DFT results

* Cu7Zn2, (10-10) film, t ≈ 12 Å, outermost Cu atoms replaced with Au: HISS calculated band-gap energy 0.00 eV
* (100) SrCuZnGe2 surface (space group P4/nmm), 6.4-Å-thick slab: GGA-PBEsol calculated band-gap energy 0.00 eV